r2SCAN on HSE06 geometries gives tin-site mercury (Hg_Sn) in rutile SnO2 (space group P42/mnm, #136) (charge +1, spin 1/2, about C2h symmetry, nucleus: Sn with 6 O at 2.03 to 2.07 Å, 2.04 Å from the atom with the most spin, mean of 2 alike) (remark: the isotropic part lacks core polarization) a Fermi contact term of the ¹¹⁹Sn hyperfine interaction of 133 MHz and a ¹¹⁹Sn dipolar hyperfine coupling T (A∥ = a_iso + 2T) of -2.09 MHz.